Cd8S6TeSe (space group #6) / MACE-MPA-0 (machine-learned potential) / enthalpy of formation: -0.6 eV atom⁻¹
SnNiSb (tin nickel antimonide) (space group #216) / r2SCAN+rVV10 / calculated energy band gap: 0.0 eV